Calculated properties

Compound; Space group; System; Method; Result; experiment
LiScNbCoCu2Al3; Pm; -; r²SCAN; formation energy -0.2 eV per atom; -
hexagonal WO3; P6/mmm; +2% biaxial strain in the (11-20) plane, other dimensions held; r²SCAN; mean electron effective mass 0.28 electron masses; unstrained WO3 (P21/c): electron mass 0.9 m_e (298 K, approximate value)
SiSeS; Pccm; -; HSE06+D3; volume 28 Å³ per atom; -
ZrVCu₂Sn₄; P4mm, tetragonal; -; GGA-PBEsol; "density 8.364 g/cm³; mean distance to the nearest neighbour 2.741 Å; lattice constant a 4.050 Å; lattice constant c 9.006 Å; mean distance from the Sn site to its first shell of neighbours 2.908 Å"; -